HfPd2Se6 (space group C2/m) was studied in r2SCAN+rVV10, where its shortest Pd–neighbor distance in the first coordination shell equals 2.478 Å and its distance from Pd to its farthest first-shell neighbor equals 2.563 Å.